Simulation summary

amorphous oxide of In and Zn in the atomic ratio 1:5, Zn atom (bonded to 5 O at 1.97 to 2.33 Å), quenched sample no. 3, free of defects
functional: DFT-r2SCAN
remark: such values missed their lab check; a learned potential made the glass
⁶⁷Zn quadrupolar coupling constant C_Q: 32.4 MHz
asymmetry parameter of the nuclear quadrupole interaction: 0.31

the reaction SiH4* + F* → SiH3* + HF* on Si-terminated MnP-type RhSi(011) (axes b < a < c) precovered with 10.1 F per nm², 1.58 nm² cell
functional: rev-vdW-DF2
remark: the layer has a lower arrangement that the search missed; the barrier may be too high, as the path starts above the reactants' lowest state; the surface itself rearranges; the layer rearranges into a lower form than its reference; may include a further rebuilding of the surface
dTS(Si-H), breaking bond: 2.06 angstrom
r(H···F) of the newly forming bond in the transition structure: 1.41 angstrom
magnitude of the imaginary frequency at the transition state in the rigid-slab approximation: 1008 cm^-1
transition-state net Bader charge of the adsorbate: -0.08 e
ZPE correction to the forward barrier: -0.09 eV

h-BN in No. 194, Si–vacancy defect pair (Si_B–V_B), at the measured lattice, charge -3, spin 1/2, about C1 symmetry, nucleus: N with 2 B at 1.41 to 1.45 Å and 1 Si at 1.71 Å, 1.71 Å from the atom with the most spin
functional: r²SCAN on HSE06 geometries
remark: in a test radical the isotropic part was over 25% off the all-electron value
isotropic hyperfine parameter A_iso of ¹⁴N: 6.64 MHz
nitrogen-14 anisotropic hyperfine parameter (A∥ − a)/2: 1.89 MHz

4H-SiC in No. 186, C–C defect pair (C_Si–C_i), 4H polytype, charge +1, spin 1/2, on the quasi-cubic site of Si, about Cs symmetry, nucleus: C with 1 C at 1.47 Å and 3 Si at 1.90 to 2.02 Å, 2.34 Å from the atom with the most spin
functional: r²SCAN on HSE06 geometries
remark: in a test radical the isotropic part was over 25% off the all-electron value
isotropic ¹³C hyperfine coupling constant: 55.2 MHz
dipolar part of the ¹³C hyperfine interaction, (A∥ − A_iso)/2: 4.08 MHz

one Mo atom adsorbed on the Pt(111) slab with an applied equibiaxial tensile strain of 1.5%
functional: transition-state theory on r²SCAN+rVV10 with PBEsol's prefactor
remark: not checked against measurements; the slab's magnetism may be an artefact
single-path hopping rate in the most favourable direction at 25 °C: 1700 s⁻¹
single-path hopping rate in the most favourable direction at 100 °C: 140000 s⁻¹
single-path hopping rate in the most favourable direction at 250 °C: 2.1e+07 s⁻¹
single-path hopping rate in the most favourable direction at 400 °C: 3.3e+08 s⁻¹

amorphous oxide of In and Ga in the atomic ratio 1:5, O atom (bonded to 3 Ga; 2.86 Å from the defect) at an O vacancy with one H 3.0 Å away (charge -1; as H on metal; the missing O was bonded to 3 Ga; the metals nearest to the vacant site are Ga at 1.4 Å, Ga at 1.7 Å, Ga at 2.2 Å, Ga at 3.5 Å and Ga at 3.5 Å)
functional: LAK on r²SCAN geometries
remark: such values missed their lab check; a learned potential made the glass; metals trap two of the electrons, and in HSE06 such forms are almost never as stable as charge +1; includes a lasting rearrangement of the glass
oxygen-17 quadrupolar coupling C_Q: 4.58 MHz

Bi_4 cluster on 1L-MoSe2, no chemical reaction with the support
functional: r²SCAN+rVV10
remark: this method missed its lab check; the flat form isn't level
relative energy of the upright or heaped isomer with respect to the flat-lying isomer: -1.51 eV

stibnite Sb2S3 in No. 62, O interstitial (O_i)
functional: DFT-HSE06
remark: a lower state may be missing; a further charge may be stable; this method missed its lab check
most positive thermodynamically stable charge state: 4 e
lower limit of the stable charge states: -2 e

As vacancy near the interface of pseudomorphic In0.5Ga0.5As on InP(001), 9.6 Å into the In0.5Ga0.5As from interface 2, at a site bonded to 2 Ga + 2 In, Fermi level at the VBM of In0.5Ga0.5As, against grey As
functional: DFT-HSE06
remark: one site in one model; not converged with the cell's size; not checked against measurements
formation energy, charge state -1: 3.56 eV

clean rutile SnO2(110) slab, ordered monolayer of the thiol C10H5F17S (R-SH → RS* + H*, R = 1H,1H,2H,2H-perfluorodecyl, H* on a surface anion), 2-molecule cell, 1.86 molecules/nm²
functional: r²SCAN+rVV10 on rev-vdW-DF2 geometries
remark: this kind of calculation missed its lab check; sensitive to the slab's thickness; such changes were mostly too negative
ΔWF upon coating (vacuum-level offset, band bending not included): -0.50 eV

carbon substituting for oxygen together with added hydrogen near the amorphous Al2O3/amorphous InGaZn4O7 interface, a-Al2O3 side of interface 1, d = 0.3 Å
functional: TASK
remark: one site in one model; a metastable level in HSE06; includes a wider rearrangement of the stack; the same calculation in HSE06 missed its lab check
E(+4/+3) − EV, with EV of amorphous InGaZn4O7: 0.11 eV
E(+3/+2) − EV, with EV of amorphous InGaZn4O7: 2.11 eV

ZrO2(-111) (monoclinic, hydroxylated, bridging OH at 4.5 nm⁻²), C atom (bonded to H and 2 C; one of 3 alike) of intact adsorbed HfCp(NMe2)3, adsorption density 0.75 nm⁻²
functional: r²SCAN ΔSCF on r²SCAN+rVV10 geometries
remark: not checked against measurements; partly dissociated, with a bond stretched by over 18%; at best metastable, as a reacted form is lower; a bond of the surface opens
BE(C 1s) − BE(C 1s of C bonded to H, 2 C and Hf in gaseous HfCp(NMe2)3): -1.68 eV
initial-state part of the C 1s shift (relative to C bonded to H, 2 C and Hf in gaseous HfCp(NMe2)3): -0.62 eV
ΔEFS, final-state contribution to the C 1s BE shift relative to C bonded to H, 2 C and Hf in gaseous CpHf(NMe2)3: -1.06 eV

reaction Zr(cyclo[CCHCHCHCH])Cl3* → ZrCl3* + cyclo[CCHCHCHCH]* on Al-terminated D023-ZrAl3(110)
functional: rev-vdW-DF2
remark: this method missed its lab check
transition-state energy relative to the adsorbed reactant: 1.48 eV

reaction chd* → cyclo[CH2CHCHCHCHCH]* + H* on Mo(110) precovered with 1.1 PhMe per nm², 1.75 nm² cell, chd: 1,3-cyclohexadiene
functional: harmonic transition-state theory on optB88-vdW//rev-vdW-DF2
remark: the same calculation in rev-vdW-DF2 missed its lab check on clean surfaces' barriers; any barrier to entering the layer is left out; may be too fast, as any rise to the separated fragments isn't counted
log10 of the reactive uptake coefficient at 300 °C, excluding site blocking by the layer: 0.0

monoclinic HfO2 in P21/c, Rh on Hf's site, charge +1, spin 1, about C1 symmetry, nucleus: O with 1 Rh at 1.90 Å and 2 Hf at 2.09 to 2.17 Å, 1.9 Å from the atom with the most spin
functional: PBEsol on HSE06 geometries
isotropic ¹⁷O HFCC: -4.14 MHz
¹⁷O dipolar hyperfine coupling T (A∥ = a_iso + 2T): -11.4 MHz
quadrupolar coupling constant χ of oxygen-17: -5.63 MHz
net unpaired spin inside the atomic Voronoi polyhedron: 0.142 electrons

rutile GeO2, As–H defect pair (As_Ge–H_i), q = +1, S = 1/2, approximately C1 symmetry
functional: PBEsol on HSE06 geometries
remark: this charge is never the stable one
net spin magnetization summed over all As sites: 0.27 electrons
net spin magnetization summed over all Ge sites: 0.09 electrons
net spin magnetization summed over all H sites: 0.00 electrons
net spin magnetization summed over all O sites: 0.64 electrons

beta-Ga2O3, Se atom occupying an O lattice site (Se_O), O site, CN = 3 (Ga), d_avg = 1.91 Å, M = 1 μB (q = +3), 0 μB (q = +2)
functional: DFT-HSE06
remark: one charge is never the lowest (negative U); the host also self-traps holes; such barriers missed their lab check, and real ones can be far lower
classical thermal barrier for hole capture from the 1D configuration-coordinate model, starting charge state +2: 0.02 eV
nonradiative hole capture barrier in the Marcus approximation, charge state +2 before capture: 0.03 eV

cleavage of the Ta–O bond by aqueous OH⁻ in the TaO(OH)2-OTaO(OH)2 cluster model of Ta2O5, no extra explicit H2O, [etchant] = 1 M, hydrolytic pathway
functional: ωB97M-V/SMD//B3LYP-D4
remark: this method missed its lab check; includes the metal's uptake of water; the metal may hold too few waters; with so few waters the separated reactants lie too high, so the etchant seems too reactive; forms with a further bridge, which can be much lower, were left out
electronic energy change on forming the reactant complex from the isolated reactants: -167.1 kJ mol⁻¹
classical barrier height for Ta–O bond rupture relative to separated reactants: -109.6 kJ mol⁻¹
electronic energy of the product complex relative to the isolated reactants: -105.3 kJ mol⁻¹

single GeSe sheet adopting the SnS crystal structure, under -2% biaxial strain, relaxed from a polar initial structure
functional: DFT-r2SCAN
remark: not checked against measurements; the polarization's branch is taken from another method; another form is lower than the polar one
in-plane 2D electric polarization: 525 pC/m
cation effective charge over the full polar displacement: 4.8 e

an O vacancy with 2 N in place of 2 O beside it near the interface of SiO2 on the polar faces of GaN, 0.7 Å into the amorphous SiO2 from interface 1, the Ga face, (0001), of GaN against SiO2
functional: HISS
remark: one site in one model; involves a charge at which two N have bonded as N2 or its anion; the defect moves or rebonds away from this site; includes a wider rearrangement of the stack; its depth differs with its charge; the same calculation in HSE06 missed its lab check
trap energy ET − EV for the +3/+1 transition, with respect to the GaN valence band: 1.36 eV

amorphous In-Ga-Zn oxide (In:Ga:Zn = 2:1:3), O atom (neighbours Ga at 1.84 Å (which has 4 O), In at 2.13 Å (5 O), In at 2.15 Å (5 O); 2.36 Å from the defect) at an O vacancy (charge 0; the missing O was bonded to 1 In, 1 Ga and 2 Zn; nearest metals Zn at 1.6 Å, Zn at 1.6 Å, In at 2.0 Å, Ga at 2.3 Å and Zn at 3.3 Å)
functional: LAK on r²SCAN geometries
remark: such values missed their lab check; a learned potential made the glass; the sign means little, as η is near 1
oxygen-17 quadrupolar coupling C_Q: -2.19 MHz
asymmetry parameter of the nuclear quadrupole interaction: 0.99

α-Al2O3, Mg–N defect pair (Mg_Al–N_O), charge -1, spin 1/2, about C1 symmetry, nucleus: Al with 1 N at 1.86 Å and 5 O at 1.86 to 2.01 Å, 1.86 Å from the atom with the most spin
functional: PBEsol on HSE06 geometries
²⁷Al nuclear quadrupole coupling constant (NQCC): -9.16 MHz
net unpaired spin inside the atomic Voronoi polyhedron: 0.001 electrons

hydroxylated bixbyite In2O3(111) facet with bridging OH groups at a density of 3.4 per square nanometre, reaction O-H* + SiH2Cl2 → O-SiH2Cl* + HCl (first ligand exchange), in-plane supercell area of 1.78 nm²
functional: r²SCAN+rVV10
remark: this method missed its lab check on barriers; a higher saddle may lie on the way; the saddle covers only part of the step
Ea (from the adsorbed state): 0.96 eV
transition-state energy relative to the separated reactants: -0.72 eV

chlorine-doped ZnSe (F-43m) with a dopant concentration of 6.9×10²⁰ atoms/cm³ (3.12% of the selenium replaced), regularly spaced neutral dopants, constrained to the pristine r2SCAN cell, no SO coupling
functional: TASK on r²SCAN geometries
remark: not checked against measurements
carrier group velocity at the Fermi surface divided by that of the pristine host band, corrected for the array's zone folding: 0.98
retained spectral weight (unfolded band, Fermi surface): 93 %
contribution of chlorine orbitals to the band on the Fermi surface (FS): 2.6 %
Fermi-surface band character from the original atom on the dopant site, before substitution: 1.7 %

HfSi2 in Cmcm, free-standing 1.7 nm thick (010) film, 11 atomic layers, both faces Si-terminated and cut 2.10 Å above the next Hf layer
functional: RPBE on rescaled r²SCAN geometries
DOS at EF: 0.386 states/(eV atom)

ZnInGaO4 in R3m, Br on O's site, ordered model, (1 Ga + 3 Zn)-coordinated O site, charge +1
functional: DFT-PBEsol
remark: its small supercell probably lowers the symmetry
smallest eigenvalue of the on-site force-constant matrix of Br: 8.1 eV/Å²
on-site force constant of Br along the intermediate principal axis: 9.1 eV/Å²
on-site force constant of Br along the stiffest direction: 9.1 eV/Å²

(001) SnF4, reaction Sn* + 4 F* + 2 N2H4(g) → Sn vacancy + SnF4(N2H4)2(g) at a top Sn atom (originally bonded to 6 F), surface area of 1.65 nm² per cell
functional: rev-vdW-DF2//r²SCAN+rVV10
remark: not checked against measurements
overall reaction energy per atom removed: 0.78 eV

bare Ru(0001) surface, band of the antisymmetric N-C stretch of CH3 bonded to N (mixed with the rock of CH3 bonded to N; the 2nd highest in wavenumber of 3 such; one mode per cell) at the reacting site after the step Ti(NMe2)4 → Ti(NMe2)3* + NMe2*, in-plane cell area of 1.0 nm²
functional: DFT-PBEsol
remark: not checked against measurements; the product may have lower forms
infrared intensity I⊥ (per cell, field perpendicular to the surface plane): 0.2 km/mol

amorphous In-Ga-Zn-O (In:Ga:Zn = 1:3:6), O atom (bonded to 2 Ga and 2 Zn; to 1 Ga and 2 Zn without the defect; 3.62 Å from the defect) at an O vacancy (charge +2; the missing O was bonded to 1 Ga and 3 Zn; nearest metals Zn at 2.0 Å, Zn at 2.1 Å, Zn at 2.1 Å, Ga at 2.5 Å and Zn at 3.2 Å)
functional: DFT-r2SCAN
remark: such values missed their lab check; a learned potential made the glass
oxygen-17 quadrupolar coupling C_Q: -1.89 MHz
asymmetry parameter of the nuclear quadrupole interaction: 0.72

bare Rh(111) surface, band of the symmetric Rh-F stretch of F bonded to three Rh (one mode per cell) at the reacting site after the step MoF6 → MoF5* + F*, in-plane cell area of 1.0 nm²
functional: r²SCAN+rVV10
remark: such values missed their lab check in r2SCAN+rVV10; the product may have lower forms
vibrational frequency in the harmonic approximation: 376 cm^-1

TaP in I41md, free-standing 0.57 nm thick (001) film, 4 atomic layers, unlike faces with the top one Ta-terminated, with 9 F atoms/nm² adsorbed in an ordered layer on the top face, 300 K, current along the less conductive in-plane <100> axis
functional: RPBE on rescaled r²SCAN geometries
remark: not checked against measurements
ballistic conductance per unit width: 2.45 G₀/nm
specific ballistic conductance Gb/A: 0.331 ×10¹⁵ S/m²
ratio of ballistic conductance per cross-sectional area to that of the bulk: 6.56
conductivity relative to bulk at the same constant relaxation time: 3.45

amorphous In-Ga-Zn-O (In:Ga:Zn = 1:4:1), O atom (neighbours Zn at 1.89 Å (which has 4 O), In at 2.01 Å (5 O), In at 2.12 Å (6 O)), defect-free, melt-quenched sample 5, broadened by 1 eV, energy scale aligned to the experimental peak of ZnO
functional: r²SCAN with a full core hole
remark: not checked against measurements; a learned potential made the glass
peak absorption cross section at the oxygen K edge (1st peak out of 4): 0.91 Mb
oxygen K-edge photoabsorption cross section at peak 2 of 4: 0.85 Mb
O K-edge absorption cross section at the 3rd of 4 peaks: 0.53 Mb
peak absorption cross section σ_peak at the oxygen K edge (4th peak out of 4): 0.43 Mb